Relaxed structures from a DFT study of a neutral S atom on Si's site in clean Si(001)-2×1, strained by −3.0% in its plane

They can include metastable forms and reference structures, such as a clean host or a free molecule. Learned potentials proposed many of the starting structures, and made any amorphous part.

A slab (H32SSi223), relaxed in r2SCAN+rVV10 with the first 64 atoms held:
256
Lattice="14.9135 0 0 0 14.9135 0 0 0 32.5" pbc="T T F"
H 1.111 1.864 6
H 2.618 1.864 6
H 4.839 1.864 6
H 6.346 1.864 6
H 8.568 1.864 6
H 10.074 1.864 6
H 12.296 1.864 6
H 13.803 1.864 6
H 1.111 5.593 6
H 2.618 5.593 6
H 4.839 5.593 6
H 6.346 5.593 6
H 8.568 5.593 6
H 10.074 5.593 6
H 12.296 5.593 6
H 13.803 5.593 6
H 1.111 9.321 6
H 2.618 9.321 6
H 4.839 9.321 6
H 6.346 9.321 6
H 8.568 9.321 6
H 10.074 9.321 6
H 12.296 9.321 6
H 13.803 9.321 6
H 1.111 13.049 6
H 2.618 13.049 6
H 4.839 13.049 6
H 6.346 13.049 6
H 8.568 13.049 6
H 10.074 13.049 6
H 12.296 13.049 6
H 13.803 13.049 6
Si 0 1.864 6.993
Si 3.728 1.864 6.993
Si 7.457 1.864 6.993
Si 11.185 1.864 6.993
Si 0 5.593 6.993
Si 3.728 5.593 6.993
Si 7.457 5.593 6.993
Si 11.185 5.593 6.993
Si 0 9.321 6.993
Si 3.728 9.321 6.993
Si 7.457 9.321 6.993
Si 11.185 9.321 6.993
Si 0 13.049 6.993
Si 3.728 13.049 6.993
Si 7.457 13.049 6.993
Si 11.185 13.049 6.993
Si 0 0 8.38
Si 3.728 0 8.38
Si 7.457 0 8.38
Si 11.185 0 8.38
Si 0 3.728 8.38
Si 3.728 3.728 8.38
Si 7.457 3.728 8.38
Si 11.185 3.728 8.38
Si 0 7.457 8.38
Si 3.728 7.457 8.38
Si 7.457 7.457 8.38
Si 11.185 7.457 8.38
Si 0 11.185 8.38
Si 3.728 11.185 8.38
Si 7.457 11.185 8.38
Si 11.185 11.185 8.38
Si 5.593 0 9.771
Si 9.321 -0.001 9.764
Si 13.049 0 9.771
Si 1.864 3.727 9.765
Si 5.593 3.728 9.771
Si 9.321 3.728 9.764
Si 13.049 3.728 9.771
Si 1.864 7.458 9.765
Si 5.593 7.457 9.771
Si 9.321 7.457 9.764
Si 13.049 7.457 9.771
Si 1.864 11.187 9.765
Si 5.593 11.185 9.771
Si 9.321 11.186 9.764
Si 13.049 11.186 9.771
Si 1.864 14.912 9.765
Si 9.321 1.863 11.149
Si 1.864 5.593 11.15
Si 9.321 5.593 11.148
Si 9.321 9.322 11.149
Si 1.864 1.862 11.151
Si 5.593 1.864 11.162
Si 13.05 1.863 11.162
Si 5.592 5.593 11.162
Si 13.05 5.593 11.162
Si 1.864 9.323 11.151
Si 5.592 9.322 11.162
Si 13.049 9.321 11.162
Si 1.864 13.049 11.154
Si 5.593 13.049 11.163
Si 9.321 13.049 11.151
Si 13.049 13.05 11.163
Si 0.007 1.861 12.546
Si 3.722 1.861 12.545
Si 7.465 1.862 12.545
Si 11.178 1.861 12.544
Si 0.007 5.591 12.545
Si 3.721 5.594 12.545
Si 7.464 5.593 12.543
Si 11.177 5.593 12.543
Si 0.006 9.324 12.545
Si 3.721 9.324 12.546
Si 7.464 9.324 12.544
Si 11.177 9.323 12.545
Si 0.005 13.047 12.548
Si 7.464 13.049 12.546
Si 11.178 13.05 12.546
Si 3.724 13.051 12.548
Si 3.72 0.001 13.94
Si 7.468 -0.001 13.936
Si 11.17 -0.001 13.937
Si 0.016 3.726 13.933
Si 3.717 3.727 13.93
Si 7.473 3.728 13.931
Si 11.177 3.727 13.93
Si 0.011 7.458 13.93
Si 3.712 7.459 13.933
Si 7.465 7.458 13.93
Si 11.169 7.458 13.931
Si 0.008 11.184 13.94
Si 3.719 11.187 13.937
Si 7.472 11.186 13.937
Si 11.174 11.186 13.936
Si 0.01 14.911 13.937
Si 5.598 0.001 15.31
Si 1.868 3.726 15.347
Si 5.595 3.725 15.293
Si 9.327 3.725 15.344
Si 13.052 3.723 15.297
Si 1.86 7.459 15.347
Si 5.59 7.462 15.297
Si 9.315 7.46 15.344
Si 13.046 7.46 15.293
Si 1.865 11.188 15.346
Si 5.597 11.19 15.303
Si 13.044 11.184 15.31
Si 1.864 14.911 15.346
Si 13.045 14.909 15.303
Si 9.324 11.189 15.352
Si 9.317 14.909 15.352
Si 1.869 1.86 16.744
Si 5.6 1.871 16.686
Si 9.325 1.863 16.746
Si 13.052 1.861 16.682
Si 1.864 5.593 16.742
Si 5.584 5.591 16.666
Si 9.321 5.593 16.737
Si 13.058 5.594 16.666
Si 1.86 9.325 16.744
Si 5.59 9.324 16.682
Si 9.317 9.322 16.746
Si 13.041 9.314 16.686
Si 1.864 13.049 16.748
Si 5.6 13.049 16.691
Si 13.042 13.049 16.691
Si 9.321 13.049 16.758
Si 11.219 1.845 18.104
Si 3.766 1.858 18.101
Si 7.436 1.864 18.112
Si 14.885 1.858 18.099
Si 3.762 5.595 18.097
Si 7.417 5.586 18.082
Si 11.225 5.599 18.082
Si 14.88 5.59 18.097
Si 3.757 9.327 18.099
Si 7.423 9.34 18.104
Si 11.206 9.322 18.112
Si 14.876 9.327 18.101
Si 3.763 13.047 18.102
Si 7.428 13.046 18.122
Si 11.213 13.052 18.122
Si 14.879 13.051 18.102
Si 7.429 0.005 19.506
Si 11.25 0 19.524
Si 14.875 0 19.494
Si 3.766 3.728 19.479
Si 7.378 3.741 19.499
Si 11.262 3.735 19.462
Si 14.853 3.724 19.482
Si 7.38 7.45 19.461
Si 11.264 7.444 19.5
Si 3.789 7.461 19.482
Si 14.875 7.457 19.479
Si 3.767 11.186 19.494
Si 7.392 11.185 19.524
Si 11.213 11.18 19.506
Si 14.839 11.191 19.493
Si 3.803 14.908 19.493
Si 9.339 3.691 20.731
Si 9.302 7.494 20.731
Si 9.335 0.027 20.818
Si 1.853 3.729 20.772
Si 1.876 7.457 20.772
Si 1.845 11.187 20.773
Si 9.307 11.157 20.818
Si 1.884 14.912 20.773
Si 13.079 0.002 21
Si 5.559 3.709 20.985
Si 13.041 3.722 20.974
Si 5.601 7.463 20.973
Si 13.083 7.476 20.985
Si 5.562 11.183 21
Si 13.025 11.197 20.984
Si 5.617 14.901 20.984
S 9.322 5.592 21.976
Si 1.864 1.864 22.137
Si 1.864 5.593 22.141
Si 1.865 9.322 22.137
Si 1.864 13.049 22.144
Si 9.326 1.901 22.212
Si 9.315 9.283 22.212
Si 9.321 13.049 22.176
Si 5.578 1.843 22.407
Si 13.049 1.875 22.416
Si 5.611 5.591 22.37
Si 13.032 5.594 22.371
Si 5.593 9.31 22.416
Si 13.064 9.342 22.407
Si 5.593 13.048 22.422
Si 13.048 13.051 22.422
Si 3.629 1.733 23.701
Si 11.111 1.788 23.73
Si 0.097 1.99 23.694
Si 7.52 1.955 23.697
Si 0.074 5.48 23.698
Si 7.595 5.494 23.652
Si 3.655 5.705 23.697
Si 11.049 5.69 23.654
Si 3.631 9.195 23.694
Si 11.122 9.231 23.697
Si 7.53 9.399 23.731
Si 0.1 9.451 23.701
Si 0.095 12.93 23.701
Si 7.543 12.925 23.715
Si 3.633 13.169 23.701
Si 11.098 13.174 23.715
Si 0.985 0.001 24.445
Si 2.752 3.724 24.444
Si 0.976 7.461 24.445
Si 2.743 11.183 24.445
Si 10.207 3.739 24.524
Si 8.437 7.447 24.519
Si 10.217 11.195 24.462
Si 8.425 14.904 24.463
Si 10.625 0.018 25.209
Si 0.547 3.734 25.227
Si 7.963 3.765 25.167
Si 10.679 7.421 25.167
Si 3.182 7.451 25.227
Si 0.545 11.189 25.241
Si 8.017 11.167 25.21
Si 3.183 14.909 25.241

A slab (H32SSi223), relaxed in r2SCAN+rVV10 with the first 64 atoms held:
256
Lattice="14.9135 0 0 0 14.9135 0 0 0 32.5" pbc="T T F"
H 1.111 1.864 6
H 2.618 1.864 6
H 4.839 1.864 6
H 6.346 1.864 6
H 8.568 1.864 6
H 10.074 1.864 6
H 12.296 1.864 6
H 13.803 1.864 6
H 1.111 5.593 6
H 2.618 5.593 6
H 4.839 5.593 6
H 6.346 5.593 6
H 8.568 5.593 6
H 10.074 5.593 6
H 12.296 5.593 6
H 13.803 5.593 6
H 1.111 9.321 6
H 2.618 9.321 6
H 4.839 9.321 6
H 6.346 9.321 6
H 8.568 9.321 6
H 10.074 9.321 6
H 12.296 9.321 6
H 13.803 9.321 6
H 1.111 13.049 6
H 2.618 13.049 6
H 4.839 13.049 6
H 6.346 13.049 6
H 8.568 13.049 6
H 10.074 13.049 6
H 12.296 13.049 6
H 13.803 13.049 6
Si 0 1.864 6.993
Si 3.728 1.864 6.993
Si 7.457 1.864 6.993
Si 11.185 1.864 6.993
Si 0 5.593 6.993
Si 3.728 5.593 6.993
Si 7.457 5.593 6.993
Si 11.185 5.593 6.993
Si 0 9.321 6.993
Si 3.728 9.321 6.993
Si 7.457 9.321 6.993
Si 11.185 9.321 6.993
Si 0 13.049 6.993
Si 3.728 13.049 6.993
Si 7.457 13.049 6.993
Si 11.185 13.049 6.993
Si 0 0 8.38
Si 3.728 0 8.38
Si 7.457 0 8.38
Si 11.185 0 8.38
Si 0 3.728 8.38
Si 3.728 3.728 8.38
Si 7.457 3.728 8.38
Si 11.185 3.728 8.38
Si 0 7.457 8.38
Si 3.728 7.457 8.38
Si 7.457 7.457 8.38
Si 11.185 7.457 8.38
Si 0 11.185 8.38
Si 3.728 11.185 8.38
Si 7.457 11.185 8.38
Si 11.185 11.185 8.38
Si 5.593 -0.001 9.772
Si 9.321 -0.001 9.764
Si 13.05 -0.001 9.771
Si 1.864 3.728 9.764
Si 5.592 3.728 9.771
Si 9.321 3.728 9.764
Si 13.049 3.728 9.771
Si 1.864 7.458 9.764
Si 5.593 7.457 9.772
Si 9.321 7.457 9.764
Si 13.049 7.457 9.771
Si 1.864 11.187 9.765
Si 5.592 11.186 9.771
Si 9.321 11.186 9.764
Si 13.049 11.186 9.772
Si 1.864 14.911 9.765
Si 1.864 1.862 11.148
Si 9.321 1.863 11.149
Si 1.864 5.593 11.148
Si 9.321 5.593 11.148
Si 1.864 9.323 11.148
Si 9.321 9.322 11.149
Si 5.593 1.864 11.162
Si 13.05 1.863 11.163
Si 5.592 5.593 11.162
Si 13.05 5.593 11.162
Si 5.592 9.322 11.163
Si 13.049 9.321 11.162
Si 1.864 13.049 11.155
Si 5.592 13.049 11.164
Si 9.321 13.049 11.151
Si 13.049 13.049 11.164
Si 0.009 1.862 12.544
Si 3.72 1.862 12.544
Si 7.465 1.862 12.544
Si 11.178 1.862 12.544
Si 0.008 5.592 12.545
Si 3.72 5.593 12.545
Si 7.465 5.592 12.543
Si 11.177 5.593 12.543
Si 0.008 9.323 12.544
Si 3.72 9.323 12.545
Si 7.464 9.323 12.544
Si 11.177 9.323 12.544
Si 0.006 13.048 12.55
Si 7.464 13.049 12.547
Si 11.178 13.05 12.547
Si 3.723 13.05 12.55
Si 0.01 0 13.938
Si 3.716 0.002 13.94
Si 7.466 0 13.937
Si 11.169 0.001 13.937
Si 0.02 3.726 13.932
Si 3.716 3.726 13.931
Si 7.474 3.727 13.931
Si 11.177 3.728 13.931
Si 0.013 7.459 13.931
Si 3.709 7.459 13.932
Si 7.464 7.457 13.931
Si 11.168 7.458 13.931
Si 0.013 11.183 13.94
Si 3.719 11.185 13.938
Si 7.473 11.185 13.937
Si 11.176 11.185 13.937
Si 5.593 0.002 15.307
Si 13.044 0.001 15.302
Si 5.595 3.724 15.291
Si 9.327 3.725 15.345
Si 13.056 3.725 15.294
Si 5.586 7.46 15.294
Si 9.315 7.46 15.345
Si 13.047 7.461 15.291
Si 5.598 11.184 15.302
Si 13.049 11.184 15.307
Si 1.862 -0.001 15.351
Si 1.869 3.727 15.35
Si 1.859 7.459 15.35
Si 1.867 11.186 15.351
Si 9.326 11.188 15.352
Si 9.316 14.911 15.352
Si 1.866 1.862 16.75
Si 5.597 1.871 16.685
Si 9.324 1.865 16.748
Si 13.051 1.867 16.682
Si 1.864 5.593 16.748
Si 5.58 5.59 16.662
Si 9.321 5.593 16.738
Si 13.062 5.595 16.662
Si 1.862 9.323 16.75
Si 5.591 9.318 16.682
Si 9.318 9.32 16.748
Si 13.045 9.315 16.685
Si 5.595 13.048 16.683
Si 13.048 13.051 16.683
Si 1.864 13.049 16.752
Si 9.321 13.049 16.755
Si 3.766 1.86 18.105
Si 7.431 1.864 18.111
Si 11.219 1.855 18.107
Si 14.88 1.864 18.105
Si 3.763 5.593 18.102
Si 7.411 5.588 18.077
Si 11.231 5.597 18.077
Si 14.878 5.592 18.102
Si 3.762 9.321 18.105
Si 7.423 9.33 18.107
Si 11.21 9.321 18.111
Si 14.876 9.325 18.105
Si 3.765 13.045 18.105
Si 7.422 13.044 18.11
Si 11.22 13.054 18.11
Si 14.877 13.054 18.105
Si 11.26 0.001 19.51
Si 14.871 0.003 19.497
Si 3.764 3.728 19.488
Si 7.363 3.746 19.493
Si 11.255 3.743 19.472
Si 14.84 3.729 19.493
Si 7.387 7.442 19.472
Si 11.279 7.44 19.493
Si 3.802 7.457 19.493
Si 14.878 7.457 19.488
Si 3.771 11.182 19.498
Si 7.382 11.184 19.51
Si 11.219 11.187 19.494
Si 14.835 11.191 19.494
Si 3.807 14.908 19.494
Si 7.423 14.911 19.495
Si 9.318 3.718 20.723
Si 9.324 7.467 20.723
Si 1.885 0.001 20.769
Si 9.338 0.031 20.784
Si 1.844 3.731 20.775
Si 1.884 7.455 20.775
Si 1.843 11.185 20.769
Si 9.304 11.154 20.784
Si 13.075 0.009 21.003
Si 5.557 3.718 20.994
Si 13.032 3.723 20.991
Si 5.61 7.462 20.991
Si 13.084 7.468 20.994
Si 5.567 11.176 21.004
Si 13.022 11.194 20.984
Si 5.62 14.905 20.984
S 9.32 5.593 21.993
Si 1.864 1.863 22.14
Si 1.864 5.593 22.149
Si 1.865 9.322 22.141
Si 1.864 13.05 22.137
Si 9.321 13.049 22.146
Si 9.339 1.901 22.176
Si 9.303 9.284 22.176
Si 5.596 1.848 22.411
Si 13.032 1.872 22.435
Si 5.626 5.59 22.397
Si 13.015 5.595 22.396
Si 5.61 9.313 22.436
Si 13.045 9.337 22.411
Si 5.601 13.047 22.42
Si 13.041 13.051 22.42
Si 3.638 1.739 23.698
Si 11.073 1.821 23.727
Si 0.091 1.989 23.7
Si 7.549 1.978 23.693
Si 0.068 5.478 23.702
Si 7.591 5.496 23.713
Si 3.66 5.707 23.702
Si 11.05 5.69 23.713
Si 3.637 9.196 23.7
Si 11.093 9.207 23.694
Si 0.09 9.446 23.698
Si 7.569 9.364 23.728
Si 0.093 12.934 23.697
Si 7.555 12.928 23.712
Si 3.636 13.164 23.697
Si 11.087 13.17 23.712
Si 0.992 0.004 24.443
Si 8.461 0 24.449
Si 2.749 3.727 24.442
Si 0.979 7.458 24.442
Si 2.737 11.181 24.443
Si 10.182 11.184 24.451
Si 10.339 3.765 24.765
Si 8.301 7.42 24.767
Si 10.657 0.026 25.209
Si 0.545 3.734 25.231
Si 7.997 3.756 25.171
Si 10.644 7.429 25.172
Si 3.183 7.451 25.232
Si 0.537 11.189 25.234
Si 7.986 11.159 25.209
Si 3.192 14.909 25.234

A slab (H32SSi223), relaxed in r2SCAN+rVV10 with the first 64 atoms held:
256
Lattice="14.9135 0 0 0 14.9135 0 0 0 32.5" pbc="T T F"
H 1.111 1.864 6
H 2.618 1.864 6
H 4.839 1.864 6
H 6.346 1.864 6
H 8.568 1.864 6
H 10.074 1.864 6
H 12.296 1.864 6
H 13.803 1.864 6
H 1.111 5.593 6
H 2.618 5.593 6
H 4.839 5.593 6
H 6.346 5.593 6
H 8.568 5.593 6
H 10.074 5.593 6
H 12.296 5.593 6
H 13.803 5.593 6
H 1.111 9.321 6
H 2.618 9.321 6
H 4.839 9.321 6
H 6.346 9.321 6
H 8.568 9.321 6
H 10.074 9.321 6
H 12.296 9.321 6
H 13.803 9.321 6
H 1.111 13.049 6
H 2.618 13.049 6
H 4.839 13.049 6
H 6.346 13.049 6
H 8.568 13.049 6
H 10.074 13.049 6
H 12.296 13.049 6
H 13.803 13.049 6
Si 0 1.864 6.993
Si 3.728 1.864 6.993
Si 7.457 1.864 6.993
Si 11.185 1.864 6.993
Si 0 5.593 6.993
Si 3.728 5.593 6.993
Si 7.457 5.593 6.993
Si 11.185 5.593 6.993
Si 0 9.321 6.993
Si 3.728 9.321 6.993
Si 7.457 9.321 6.993
Si 11.185 9.321 6.993
Si 0 13.049 6.993
Si 3.728 13.049 6.993
Si 7.457 13.049 6.993
Si 11.185 13.049 6.993
Si 0 0 8.38
Si 3.728 0 8.38
Si 7.457 0 8.38
Si 11.185 0 8.38
Si 0 3.728 8.38
Si 3.728 3.728 8.38
Si 7.457 3.728 8.38
Si 11.185 3.728 8.38
Si 0 7.457 8.38
Si 3.728 7.457 8.38
Si 7.457 7.457 8.38
Si 11.185 7.457 8.38
Si 0 11.185 8.38
Si 3.728 11.185 8.38
Si 7.457 11.185 8.38
Si 11.185 11.185 8.38
Si 5.593 -0.001 9.771
Si 9.321 -0.001 9.764
Si 13.049 0 9.771
Si 1.864 3.727 9.765
Si 5.593 3.728 9.771
Si 9.321 3.728 9.764
Si 13.049 3.728 9.771
Si 1.864 7.458 9.765
Si 5.593 7.457 9.771
Si 9.321 7.457 9.764
Si 13.049 7.457 9.771
Si 1.864 11.187 9.765
Si 5.593 11.185 9.771
Si 9.321 11.186 9.764
Si 13.049 11.186 9.771
Si 1.864 14.912 9.765
Si 9.321 1.863 11.149
Si 1.864 5.593 11.149
Si 9.321 5.593 11.148
Si 9.321 9.322 11.149
Si 1.864 1.862 11.15
Si 5.592 1.863 11.162
Si 13.049 1.864 11.162
Si 5.592 5.592 11.162
Si 13.05 5.593 11.162
Si 1.864 9.323 11.15
Si 5.593 9.321 11.162
Si 13.05 9.322 11.162
Si 1.864 13.049 11.154
Si 5.593 13.049 11.163
Si 9.321 13.049 11.151
Si 13.049 13.049 11.163
Si 0.006 1.861 12.545
Si 3.721 1.862 12.546
Si 7.464 1.861 12.544
Si 11.177 1.862 12.545
Si 0.007 5.594 12.545
Si 3.721 5.592 12.545
Si 7.465 5.592 12.543
Si 11.177 5.593 12.543
Si 0.007 9.323 12.546
Si 3.722 9.324 12.545
Si 7.465 9.323 12.545
Si 11.178 9.324 12.544
Si 3.724 13.048 12.548
Si 7.464 13.049 12.546
Si 11.178 13.049 12.546
Si 0.005 13.051 12.548
Si 0.009 0.001 13.94
Si 3.719 -0.001 13.936
Si 7.472 -0.001 13.937
Si 11.174 -0.001 13.936
Si 0.012 3.727 13.93
Si 3.712 3.727 13.933
Si 7.465 3.727 13.931
Si 11.169 3.728 13.932
Si 0.016 7.458 13.933
Si 3.716 7.458 13.93
Si 7.473 7.457 13.932
Si 11.177 7.458 13.931
Si 0.01 11.187 13.937
Si 3.719 11.184 13.94
Si 7.468 11.186 13.936
Si 11.17 11.186 13.937
Si 13.045 0 15.309
Si 1.86 3.726 15.347
Si 5.59 3.724 15.297
Si 9.316 3.725 15.345
Si 13.047 3.725 15.292
Si 1.868 7.459 15.347
Si 5.595 7.46 15.292
Si 9.327 7.46 15.345
Si 13.052 7.461 15.297
Si 1.863 11.188 15.347
Si 5.597 11.185 15.309
Si 13.045 11.189 15.303
Si 1.865 14.911 15.347
Si 5.597 14.91 15.303
Si 9.318 11.19 15.352
Si 9.324 14.909 15.351
Si 1.86 1.861 16.745
Si 5.59 1.862 16.681
Si 9.317 1.863 16.747
Si 13.042 1.871 16.684
Si 1.864 5.593 16.742
Si 5.584 5.594 16.667
Si 9.321 5.593 16.737
Si 13.058 5.591 16.667
Si 1.868 9.324 16.745
Si 5.6 9.314 16.684
Si 9.325 9.322 16.747
Si 13.052 9.323 16.681
Si 1.864 13.049 16.748
Si 13.042 13.048 16.691
Si 5.599 13.051 16.691
Si 9.321 13.049 16.757
Si 7.422 1.846 18.104
Si 3.758 1.86 18.1
Si 11.208 1.864 18.111
Si 14.875 1.857 18.101
Si 3.762 5.591 18.098
Si 7.417 5.599 18.083
Si 11.225 5.586 18.083
Si 14.88 5.594 18.098
Si 3.767 9.329 18.1
Si 7.434 9.321 18.11
Si 11.22 9.339 18.105
Si 14.884 9.325 18.1
Si 11.214 13.046 18.12
Si 14.879 13.045 18.103
Si 3.762 13.053 18.103
Si 7.428 13.053 18.12
Si 3.767 0.002 19.494
Si 7.391 0 19.522
Si 11.214 0.005 19.503
Si 3.789 3.725 19.484
Si 7.381 3.735 19.463
Si 11.264 3.74 19.5
Si 14.875 3.726 19.479
Si 7.378 7.445 19.5
Si 11.262 7.45 19.464
Si 3.768 7.459 19.479
Si 14.853 7.46 19.485
Si 3.804 11.191 19.492
Si 7.428 11.181 19.502
Si 11.25 11.185 19.523
Si 14.875 11.183 19.494
Si 14.838 14.907 19.493
Si 9.303 3.692 20.734
Si 9.339 7.494 20.734
Si 1.844 0 20.772
Si 9.308 0.028 20.813
Si 1.874 3.727 20.772
Si 1.854 7.458 20.772
Si 1.885 11.185 20.772
Si 9.333 11.158 20.813
Si 5.563 0.004 20.999
Si 5.602 3.722 20.976
Si 13.083 3.708 20.986
Si 5.56 7.477 20.986
Si 13.04 7.463 20.977
Si 5.618 11.197 20.983
Si 13.079 11.18 21
Si 13.024 14.902 20.984
S 9.323 5.593 21.972
Si 1.864 1.864 22.142
Si 1.865 5.593 22.136
Si 1.865 9.321 22.142
Si 1.864 13.049 22.14
Si 9.313 1.9 22.215
Si 9.329 9.287 22.215
Si 9.321 13.05 22.167
Si 13.064 1.843 22.41
Si 5.593 1.874 22.419
Si 5.61 5.595 22.371
Si 13.033 5.59 22.372
Si 5.579 9.342 22.409
Si 13.049 9.311 22.42
Si 13.047 13.047 22.42
Si 5.596 13.051 22.42
Si 0.098 1.727 23.706
Si 7.532 1.783 23.732
Si 3.632 1.995 23.7
Si 11.121 1.956 23.7
Si 3.653 5.486 23.694
Si 11.055 5.5 23.659
Si 0.078 5.698 23.694
Si 7.591 5.687 23.655
Si 0.097 9.189 23.7
Si 7.522 9.227 23.7
Si 11.109 9.4 23.731
Si 3.631 9.458 23.705
Si 3.634 12.937 23.698
Si 11.095 12.926 23.709
Si 0.095 13.161 23.698
Si 7.547 13.172 23.71
Si 2.742 0.007 24.446
Si 0.979 3.717 24.445
Si 2.751 7.468 24.445
Si 0.987 11.177 24.446
Si 8.43 3.736 24.526
Si 10.218 7.448 24.536
Si 8.427 11.192 24.462
Si 10.215 14.906 24.462
Si 8.017 0.012 25.211
Si 3.184 3.743 25.229
Si 10.675 3.769 25.164
Si 0.546 7.441 25.229
Si 7.969 7.414 25.164
Si 3.185 11.199 25.241
Si 10.625 11.172 25.209
Si 0.543 14.899 25.241
